amorphous Ga-Zn oxide (Ga:Zn = 5:1), Ga atom (bonded to 4 O; 2.83 Å from the defect) at an O vacancy holding one H (charge +1; as H on metal; the missing O was bonded to 2 Ga and 1 Zn; nearest metals Ga at 1.6 Å, Zn at 2.3 Å, Ga at 2.8 Å, Ga at 2.8 Å and Ga at 3.2 Å) by LAK on r2SCAN geometries (remark: such values missed their lab check; a learned potential made the glass) => quadrupole coupling C_Q of ⁷¹Ga 14.2 MHz
amorphous Ga-Zn oxide (Ga:Zn = 2:1), Ga atom (bonded to 4 O; to 5 O without the defect; 2.21 Å from the defect) at an O vacancy (charge +2; the missing O was bonded to 2 Ga and 1 Zn; nearest metals Ga at 1.9 Å, Ga at 2.2 Å, Zn at 2.5 Å, Ga at 3.4 Å and Ga at 3.5 Å) by LAK on r2SCAN geometries (remark: such values missed their lab check; a learned potential made the glass; the sign means little, as η is near 1) => quadrupole coupling C_Q of ⁷¹Ga 19.7 MHz
amorphous In-Ga-Zn-O (In:Ga:Zn = 1:3:2), Ga atom (bonded to 4 O; 3.47 Å from the defect) at an O vacancy holding one H (charge -1; as H on metal; the missing O was bonded to 2 Ga and 1 Zn; nearest metals Ga at 1.5 Å, Ga at 1.6 Å, Zn at 2.0 Å, Ga at 3.5 Å and Zn at 3.5 Å) by LAK on r2SCAN geometries (remark: such values missed their lab check; a learned potential made the glass; metals trap two of the electrons, and in HSE06 such forms are almost never as stable as charge +1) => quadrupole coupling C_Q of ⁷¹Ga 16.7 MHz
amorphous In-Ga-Zn-O (In:Ga:Zn = 1:3:6), Ga atom (bonded to 4 O at 1.83 to 1.89 Å), defect-free, melt-quenched sample 7 by HSE06 on r2SCAN geometries (remark: such values missed their lab check; a learned potential made the glass) => quadrupole coupling C_Q of ⁷¹Ga 8.7 MHz
amorphous In-Ga-Zn-O (In:Ga:Zn = 3:2:1), Ga atom (bonded to 4 O; 2.39 Å from the defect) at interstitial H (charge +1; as a hydroxyl; nearest metals Ga at 2.4 Å, Zn at 2.5 Å, Ga at 2.8 Å, Zn at 2.9 Å and Ga at 3.1 Å) by r2SCAN meta-GGA (remark: such values missed their lab check; a learned potential made the glass) => quadrupole coupling C_Q of ⁷¹Ga -15.7 MHz, field-gradient asymmetry η 0.89
amorphous Ga-Zn-O with Ga:Zn = 1:1, Ga atom (bonded to 4 O; 3.46 Å from the defect) at an O vacancy holding two H (charge +2; as one H on metal and a hydroxyl; the missing O was bonded to 2 Ga and 1 Zn; nearest metals Ga at 1.5 Å, Zn at 2.4 Å, Ga at 2.5 Å, Zn at 3.1 Å and Zn at 3.3 Å) by r2SCAN meta-GGA (remark: such values missed their lab check; a learned potential made the glass) => quadrupole coupling C_Q of ⁷¹Ga -13.1 MHz, field-gradient asymmetry η 0.17
amorphous In-Ga-O with In:Ga = 1:5, Ga atom (bonded to 4 O; 3.49 Å from the defect) at an O vacancy holding one H (charge +1; as H on metal; the missing O was bonded to 3 Ga; nearest metals Ga at 2.0 Å, Ga at 2.1 Å, Ga at 2.2 Å, In at 3.5 Å and In at 3.7 Å) by LAK on r2SCAN geometries (remark: such values missed their lab check; a learned potential made the glass) => quadrupole coupling C_Q of ⁷¹Ga 21.9 MHz
amorphous In-Ga oxide (In:Ga = 1:2), Ga atom (bonded to 4 O; to 5 O without the defect; 2.81 Å from the defect) at interstitial H (charge -1; as a hydroxyl; nearest metals Ga at 2.4 Å, In at 2.7 Å, Ga at 2.8 Å, Ga at 3.1 Å and Ga at 3.2 Å) by HSE06 on r2SCAN geometries (remark: such values missed their lab check; a learned potential made the glass; metals trap two of the electrons, and in HSE06 such forms are almost never as stable as charge +1; includes a lasting rearrangement of the glass) => quadrupole coupling C_Q of ⁷¹Ga 14.2 MHz